Simulation summary

bare Ir(111) slab, C atom (bonded to H and 2 C, and to Ir of the surface; one of 5 alike) of intact adsorbed aniline, coverage 0.98 per nm² / RPBE ΔSCF on r2SCAN+rVV10 geometries (remark: not checked against measurements) / core-level C 1s binding-energy shift (relative to C bonded to H and 2 C in gaseous aniline, 1.39 and 1.39 Å from its heavy neighbours, after adding the adsorbate-free surface's work function) -0.20 eV
OH-terminated α-cristobalite SiO₂(101) bearing 4.9 single Si–OH groups per square nanometer, C atom (in C10H18HfNO; bonded to H, O and 2 C) of the adsorbed product of the step O-Hf(C5H5)(NMe2)2* + iPrOH → O-Hf(C5H5)(NMe2)(OiPr)* + HNMe2 (earlier: HfCp(NMe2)3 binds at O-H and loses NMe2 as HNMe2), coverage 0.61 per nm² / PBEsol ΔSCF on r2SCAN+rVV10 geometries (remark: not checked against measurements; the product may have lower forms) / core-level C 1s binding-energy shift (relative to C bonded to H, O and 2 C in gaseous iPrOH) -0.42 eV
bare, unpassivated amorphous InGaZnO₄, C atom (in C6H18N3Ti; bonded to 3 H and N; one of 6 alike) of reacted Ti(NMe2)4 (split into C6H18N3Ti (on O and Zn) and C2H6N (on Ga)), coverage 0.86 per nm² / PBEsol ΔSCF on r2SCAN+rVV10 geometries (remark: not checked against measurements; one small patch, and a learned potential made the glass; other products may be lower) / core-level C 1s binding-energy shift (relative to C bonded to 3 H and N in gaseous Ti(NMe2)4) 0.82 eV
bare Cu(111) slab, C atom (bonded to 2 N, and to Cu of the surface) of intact adsorbed 1,3-dimethylimidazol-2-ylidene, coverage 1.14 per nm² / RPBE ΔSCF on r2SCAN+rVV10 geometries (remark: not checked against measurements) / core-level C 1s binding-energy shift (relative to C bonded to 2 N in gaseous IMe, after adding the adsorbate-free surface's work function) 0.32 eV
bare Rh(111) slab, C atom (bonded to 3 F and C; C-F 1.34 to 1.35 Å, C-C 1.52 Å) of intact adsorbed hexafluoroacetylacetone (enol), coverage 1.01 per nm² / RPBE ΔSCF on r2SCAN+rVV10 geometries (remark: not checked against measurements) / core-level C 1s binding-energy shift (relative to C bonded to 3 F and C in gaseous Hhfac, 1.32, 1.34, 1.35 and 1.54 Å from its heavy neighbours, after adding the adsorbate-free surface's work function) -2.50 eV
bare Ru(0001), C atom (in C6H14N; bonded to 3 H and C; one of 4 alike) of the adsorbed product of the step SiH3(NiPr2) → SiH3* + NiPr2*, coverage 0.99 per nm² / r2SCAN ΔSCF on r2SCAN+rVV10 geometries (remark: not checked against measurements; the product may have lower forms; a charge-transfer final state, so the main line may lie higher) / core-level C 1s binding-energy shift (relative to C bonded to 3 H and C in gaseous SiH3(NiPr2), after adding the adsorbate-free surface's work function) -0.53 eV / final-state (screening) part of the C 1s shift (relative to C bonded to 3 H and C in gaseous SiH3(NiPr2), after adding the adsorbate-free surface's work function) -1.86 eV
bare RuAl(110), C atom (in C5CrO5; bonded to O and Cr; one of 2 alike) of reacted Cr(CO)6 (split into C5CrO5 (on Al and Ru) and CO (on Al and Ru)), coverage 1.00 per nm² / PBEsol ΔSCF on r2SCAN+rVV10 geometries (remark: not checked against measurements; other products may be lower) / core-level C 1s binding-energy shift (relative to C bonded to O and Cr in gaseous Cr(CO)6, after adding the adsorbate-free surface's work function) -3.09 eV
amorphous Al2O3 with 7.2 F per nm², C atom (bonded to 3 H and Al; one of 2 alike) of intact adsorbed AlMe2Cl, coverage 0.90 per nm² / r2SCAN ΔSCF on r2SCAN+rVV10 geometries (remark: not checked against measurements; one small patch, and a learned potential made the glass; the surface is metastable, as it has a lower form; a bond of the surface opens) / core-level C 1s binding-energy shift (relative to C bonded to 3 H and Al in gaseous AlMe2Cl) -0.61 eV / initial-state part of the C 1s shift (relative to C bonded to 3 H and Al in gaseous AlMe2Cl) -0.03 eV / final-state (screening) part of the C 1s shift (relative to C bonded to 3 H and Al in gaseous AlMe2Cl) -0.58 eV
bare CoSi₂(111) slab whose topmost trilayer is Si–Co–Si, C atom (bonded to 3 H and Al, and to Co of the surface) of intact adsorbed AlMe3, coverage 0.91 per nm² / PBEsol ΔSCF on r2SCAN+rVV10 geometries (remark: not checked against measurements; at best metastable, as a reacted form is lower) / core-level C 1s binding-energy shift (relative to C bonded to 3 H and Al in gaseous AlMe3, after adding the adsorbate-free surface's work function) -0.45 eV
HZO (Pc, no. 7), complex formed by carbon incorporated on the oxygen sublattice and carbon incorporated on the oxygen sublattice, polar orthorhombic phase, Hf and Zr in alternate (001) planes, charge +2, on the O site with 2 Hf at 2.04 to 2.13 Å and 1 Zr at 2.17 Å and the O site with 2 Hf at 2.04 to 2.14 Å and 1 Zr at 2.17 Å, atom: C with 1 C at 1.25 Å, 2 Hf at 2.29 to 2.45 Å and 1 Zr at 2.42 Å, part of the defect / r2SCAN ΔSCF (remark: such values missed their lab check) / core-level C 1s binding-energy shift (relative to C on O's site at charge -2) 4.17 eV / initial-state part of the C 1s shift (relative to C on O's site at charge -2) 3.48 eV / final-state (screening) part of the C 1s shift (relative to C on O's site at charge -2) 0.69 eV
bare C54-TiSi2(001), C atom (bonded to H, N and C, and to Si of the surface) of intact adsorbed pyrrole, coverage 0.64 per nm² / PBEsol ΔSCF on r2SCAN+rVV10 geometries (remark: not checked against measurements; the thin slab distorts; the surface is metastable, as it has a lower form) / core-level C 1s binding-energy shift (relative to C bonded to H, N and C in gaseous pyrrole, after adding the adsorbate-free surface's work function) -1.71 eV
hydroxylated wurtzite ZnO(0001) (5.6 bridging OH/nm²), C atom (in C2H3O2; bonded to 2 O and C) of reacted acetic acid (split into C2H3O2 (on Zn) and H (on O)), coverage 0.92 per nm² / HSE06 ΔSCF on r2SCAN+rVV10 geometries (remark: not checked against measurements; the slab has an unscreened polarization field; other products may be lower; less sure, as electrons probably drifted into a level that the hole pulls down) / core-level C 1s binding-energy shift (relative to C bonded to 2 O and C in gaseous AcOH) -3.29 eV
hydroxylated monoclinic HfO2(-111), with 2.3 terminal OH and 2.3 bridging OH per nm², C atom (bonded to H and 2 C; one of 2 alike) of intact adsorbed pyrrole, coverage 0.76 per nm² / HSE06 ΔSCF on r2SCAN+rVV10 geometries (remark: not checked against measurements) / core-level C 1s binding-energy shift (relative to C bonded to H and 2 C in gaseous pyrrole) -0.53 eV
(110) surface of GaAs with one OH group bound to each outermost gallium atom and one hydrogen atom to each outermost arsenic atom, C atom (in C6H18HfN3; bonded to 3 H and N; one of 6 alike) of the adsorbed product of the step O-H* + Hf(NMe2)4 → O-Hf(NMe2)3* + HNMe2, coverage 0.74 per nm² / PBEsol ΔSCF on r2SCAN+rVV10 geometries (remark: not checked against measurements; the surface is metastable, as it has a lower form; the product may have lower forms) / core-level C 1s binding-energy shift (relative to C bonded to 3 H and N in gaseous Hf(NMe2)4) -0.89 eV
bare NiAl(110), C atom (bonded to 3 H and Al, and to Al of the surface) of intact adsorbed AlMe3, coverage 1.08 per nm² / r2SCAN ΔSCF on r2SCAN+rVV10 geometries (remark: not checked against measurements) / core-level C 1s binding-energy shift (relative to C bonded to 3 H and Al in gaseous AlMe3, after adding the adsorbate-free surface's work function) -1.27 eV / initial-state part of the C 1s shift (relative to C bonded to 3 H and Al in gaseous AlMe3, after adding the adsorbate-free surface's work function) 1.45 eV / final-state (screening) part of the C 1s shift (relative to C bonded to 3 H and Al in gaseous AlMe3, after adding the adsorbate-free surface's work function) -2.72 eV
clean Si(100)-p(2×2) surface with asymmetric dimers, C atom (bonded to 2 H, C and Al; C-C 1.53 Å, C-Al 1.99 Å; one of 2 alike) of intact adsorbed AlEt3, coverage 0.85 per nm² / r2SCAN ΔSCF on r2SCAN+rVV10 geometries (remark: not checked against measurements; at best metastable, as a reacted form is lower) / core-level C 1s binding-energy shift (relative to C bonded to 2 H, C and Al in gaseous AlEt3) -1.43 eV / initial-state part of the C 1s shift (relative to C bonded to 2 H, C and Al in gaseous AlEt3) 0.13 eV / final-state (screening) part of the C 1s shift (relative to C bonded to 2 H, C and Al in gaseous AlEt3) -1.56 eV
bare Mo(110) slab, C atom (bonded to 2 H, C and Ga) of intact adsorbed GaEt3, coverage 0.89 per nm² / RPBE ΔSCF on r2SCAN+rVV10 geometries (remark: not checked against measurements; at best metastable, as a reacted form is lower) / core-level C 1s binding-energy shift (relative to C bonded to 2 H, C and Ga in gaseous GaEt3, after adding the adsorbate-free surface's work function) -1.23 eV
bare cubic TaN(100), distorted, C atom (bonded to O and Mo; one of 4 alike) of intact adsorbed Mo(CO)6, coverage 0.65 per nm² / RPBE ΔSCF on r2SCAN+rVV10 geometries (remark: not checked against measurements; the thin slab distorts; the surface is metastable, as it has a lower form; the slab is probably too thin, so it may be 0.4 eV off) / core-level C 1s binding-energy shift (relative to C bonded to O and Mo in gaseous hexacarbonylmolybdenum, after adding the adsorbate-free surface's work function) -3.88 eV
SiO₂ on the polar planes of SiC (4H polytype, model 4), C atom (bonded to 4 Si at 1.85 to 1.90 Å; 2.6 Å from the defect's centre; 1.4 Å into the 4H-SiC from the interface at the Si face (0001) of 4H-SiC) at a C dangling bond (backed by three Si, a C adatom on the hollow site) (charge 0; spin moment 1 μB; 0.4 Å into the amorphous SiO2 from the interface at the Si face (0001) of 4H-SiC) in a stack / r2SCAN ΔSCF on HSE06 geometries (remark: atoms' shifts narrowly missed their lab check; one small model of the interface; the mean of any spin-split line) / core-level C 1s binding-energy shift (relative to the same atom without the defect) 0.07 eV
4H-silicon carbide, arsenic incorporated on the silicon sublattice, 4H polytype, charge +1, on the Si site with 4 C at 1.88 to 1.89 Å, atom: C with 3 Si at 1.90 to 1.91 Å and 1 As at 1.92 Å, 1.9 Å from the defect / HSE06 ΔSCF on r2SCAN geometries (remark: such values missed their lab check) / core-level C 1s binding-energy shift (relative to the same site in the perfect crystal) 1.12 eV / core-level C 1s binding-energy shift (relative to the mean over C's sites in the perfect crystal) 1.10 eV
bare monoclinic ZrO2(-111), C atom (in C2H3O2; bonded to 2 O and C) of reacted acetic acid (split into C2H3O2 (on Zr) and H (on O)), coverage 0.75 per nm² / HSE06 ΔSCF on r2SCAN+rVV10 geometries (remark: not checked against measurements; other products may be lower; less sure, as electrons probably drifted into a level that the hole pulls down) / core-level C 1s binding-energy shift (relative to C bonded to 2 O and C in gaseous AcOH) -1.26 eV
bare AlN(101̄0) surface, C atom (in C2H6N; bonded to 3 H and N; C-N 1.47 Å) of the adsorbed product of the step Hf(NMe2)4 → Hf(NMe2)3* + NMe2*, coverage 1.08 per nm² / HSE06 ΔSCF on r2SCAN+rVV10 geometries (remark: not checked against measurements; the product may have lower forms) / core-level C 1s binding-energy shift (relative to C bonded to 3 H and N in gaseous Hf(NMe2)4) -1.07 eV
bare MgO(100), C atom (bonded to H and 2 C) of intact adsorbed acetylacetone (enol), coverage 0.71 per nm² / r2SCAN ΔSCF on r2SCAN+rVV10 geometries (remark: not checked against measurements; at best metastable, as a reacted form is lower; less sure, as electrons probably drifted into a level that the hole pulls down) / core-level C 1s binding-energy shift (relative to C bonded to H and 2 C in gaseous Hacac) -0.16 eV / final-state (screening) part of the C 1s shift (relative to C bonded to H and 2 C in gaseous Hacac) -0.95 eV
bare Co(0001), C atom (bonded to O and Mo, and to 3 Co of the surface; one of 2 alike) of intact adsorbed Mo(CO)6, coverage 1.19 per nm² / RPBE ΔSCF on r2SCAN+rVV10 geometries (remark: not checked against measurements; at best metastable, as a reacted form is lower) / core-level C 1s binding-energy shift (relative to C bonded to O and Mo in gaseous hexacarbonylmolybdenum, after adding the adsorbate-free surface's work function) -3.10 eV